Calculated properties

optB88-vdW//r2SCAN+rVV10 gives the reaction Ru(tmm)(CO)3 → Ru(tmm)(CO)2* + CO (Ru(tmm)(CO)3 = tricarbonyl(trimethylenemethane)ruthenium) at a full inhibitor layer of trimethoxy(propyl)silane (bound by Si(nPr)(OMe)3 + H* → SiC5H13O2* + CH4O; 2.0 per nm²) on a-WO3 surface (4.1 OH nm⁻²) representing the native oxide of tungsten (1.46 nm² periodic slab model) (remark: not checked against measurements; an unconfirmed saddle; one patch of a glass that a learned potential made) a transition-state energy (relative to the separated reactants) of 1.38 eV, an activation barrier (from the adsorbed state) of 2.11 eV and a shift of the transition-state energy by the inhibitor (inhibited less uninhibited surface, each at its best site) of 0.64 eV.

r2SCAN on r2SCAN+rVV10 geometries gives the reaction Si-O + H2 → Si-H + H-O of one molecule with one Si-O bond in porous organosilicate glass (SiCOH) with a CH3:Si ratio of 2:3 (Si27C18O45H54 model) (for one representative 1.62 Å Si–O bond, attacked Si coordinated by 3 O and 1 C, leaving O by 2 Si, Si–O–Si angle 139°) (remark: barely checked against measurements; the glass is a bond-switching model; probably about 0.2 eV too low, to judge by coupled cluster on molecules) a transition-state energy (relative to the free gas and the empty glass) of 2.85 eV and an activation barrier (from the molecule's lowest state beside the bond) of 2.87 eV.

optB88-vdW//r2SCAN+rVV10 predicts that the reaction Hf(OtBu)4 → C16H35HfO4* + H* (by C-H scission; Hf(OtBu)4 = tetrakis(tert-butoxo)hafnium) at a full inhibitor layer of ethanol (bound by EtOH → C2H5O* + ½ H2; 6.7 per nm²), less one molecule per cell, on clean tungsten (110) surface (1.48 nm² periodic slab model) (remark: not checked against measurements; an unconfirmed saddle; the inhibitors move aside, over an unknown barrier; the reference layer relaxed to a lower form) has a transition-state energy (relative to the separated reactants) of 1.15 eV, an activation barrier (from the adsorbed state) of 2.35 eV and a shift of the transition-state energy by the inhibitor (inhibited less uninhibited surface, each at its best site) of 3.50 eV.

rev-vdW-DF2//r2SCAN+rVV10 predicts that the reaction [C4H12NSi]* + Mo(cht)(CO)3 → [C4H12NSi]Mo(cht)(CO)2* + CO (Mo(cht)(CO)3 = tricarbonyl(cycloheptatriene)molybdenum) at a full inhibitor layer of bis(dimethylamino)dimethylsilane (bound by SiMe2(NMe2)2 + H* → SiC4H12N* + C2H7N; 2.1 per nm²) on a-SiO2 with a surface OH coverage of 4.1 per nm² (1.45 nm² periodic slab model) (remark: not checked against measurements; from a constrained structure, not a true saddle; one patch of a glass that a learned potential made; the reference layer relaxed to a lower form; the slab has a lower form) has a transition-state energy (relative to the separated reactants) of 0.83 eV and an activation barrier (from the adsorbed state) of 1.61 eV.

optB88-vdW//r2SCAN+rVV10 predicts that the reaction N-[C2H6ClSi]* + Hf(NMe2)4 → N-Hf(NMe2)3* + [C2H6ClSi]NMe2 (Hf(NMe2)4 = tetrakis(dimethylamido)hafnium) at a full inhibitor layer of dichlorodimethylsilane (bound by SiMe2Cl2 + H* → SiC2H6Cl* + HCl; 2.6 per nm²) on amorphous Si3N4 with 4.3 NH2 and 4.3 NH per nm² (1.16 nm² cell) (remark: not checked against measurements; from a constrained structure, not a true saddle; its edge-sharing tetrahedra may be unusually reactive; one patch of a glass that a learned potential made; the slab has a lower form) has a transition-state energy (relative to the separated reactants) of 3.69 eV and an activation barrier (from the adsorbed state) of 4.72 eV.

rev-vdW-DF2//r2SCAN+rVV10 predicts that the reaction MoCl5 → MoCl4* + Cl* at a full inhibitor layer of methanethiol (bound by MeSH → CH3S* + ½ H2; 7.8 per nm²) on clean molybdenum (110) surface (1.54 nm² periodic slab model) (remark: not checked against measurements; an unconfirmed saddle) has a transition-state energy (relative to the separated reactants) of -0.66 eV.

optB88-vdW//r2SCAN+rVV10 gives the reaction [C5H7N2]* + Ru(tmm)(CO)3 → [C5H7N2]Ru(tmm)(CO)2* + CO (Ru(tmm)(CO)3 = tricarbonyl(trimethylenemethane)ruthenium) at a full inhibitor layer of 1,3-dimethylimidazol-2-ylidene (bound by IMe → C5H7N2* + ½ H2; 3.8 per nm²) on clean ruthenium (0001) surface (1.57 nm² periodic slab model) (remark: not checked against measurements; from a constrained structure, not a true saddle) a transition-state energy (relative to the separated reactants) of 3.84 eV and an activation barrier (from the adsorbed state) of 4.48 eV.

optB88-vdW//r2SCAN+rVV10 gives the reaction [C4H9O3P]H* + HfI4 → [C4H9O3P]HfI3* + HI at a full inhibitor layer of butylphosphonic acid (bound by BuPO3H2 + OH* → PC4H10O3* + H2O; 3.3 per nm²), less one molecule per cell, on a-HfO2 with a surface OH coverage of 6.7 per nm² (1.19 nm² periodic slab model) (remark: not checked against measurements; one patch of a glass that a learned potential made) a transition-state energy (relative to the separated reactants) of -0.66 eV, an activation barrier (from the adsorbed state) of 0.89 eV, a reaction energy (from the separated reactants to the adsorbed products) of -2.03 eV and a reaction energy (from the separated reactants to the separated products) of -1.23 eV.

rev-vdW-DF2//r2SCAN+rVV10 predicts that the reaction RuO4 → RuO3* + O* at a full inhibitor layer of methanethiol (bound by MeSH → CH3S* + ½ H2; 6.1 per nm²), less one molecule per cell, on clean copper (111) surface (1.48 nm² periodic slab model) (remark: not checked against measurements; an unconfirmed saddle; the inhibitors move aside, over an unknown barrier) has a transition-state energy (relative to the separated reactants) of -1.34 eV, an activation barrier (from the adsorbed state) of 0.91 eV and a shift of the transition-state energy by the inhibitor (inhibited less uninhibited surface, each at its best site) of 0.45 eV.

r2SCAN+rVV10 predicts that the reaction Hf(NMe2)4 → C8H23HfN4* + H* (by C-H scission; Hf(NMe2)4 = tetrakis(dimethylamido)hafnium) at a full inhibitor layer of aniline (bound by aniline → C6H6N* + ½ H2; 4.3 per nm²), less one molecule per cell, on pristine (110) surface of NiAl (0.92 nm² periodic slab model) (remark: not checked against measurements) has a transition-state energy (relative to the separated reactants) of 0.63 eV and a shift of the transition-state energy by the inhibitor (inhibited less uninhibited surface, each at its best site) of 2.12 eV.

rev-vdW-DF2//r2SCAN+rVV10 predicts that the reaction O-H* + HfCl4 → O-HfCl3* + HCl at a full inhibitor layer of bis(dimethylamino)dimethylsilane (bound by SiMe2(NMe2)2 + H* → SiC4H12N* + C2H7N; 1.8 per nm²) on a-Al2O3 with a surface OH coverage of 7.2 per nm² (1.11 nm² periodic slab model) (remark: not checked against measurements; a lower path may exist; from a constrained structure, not a true saddle; one patch of a glass that a learned potential made; the slab has a lower form; the top may be a constrained point on the way into the layer) has a transition-state energy (relative to the separated reactants) of -0.19 eV and a shift of the transition-state energy by the inhibitor (inhibited less uninhibited surface, each at its best site) of 1.14 eV.

r2SCAN+rVV10 predicts that the reaction HfCl4 → HfCl3* + Cl* at a full inhibitor layer of aniline (bound by aniline → aniline*; 1.8 per nm²) on clean platinum (111) surface (1.67 nm² periodic slab model) (remark: not checked against measurements; the top may be a constrained point on the way into the layer) has a transition-state energy (relative to the separated reactants) of -1.03 eV and a shift of the transition-state energy by the inhibitor (inhibited less uninhibited surface, each at its best site) of 0.66 eV.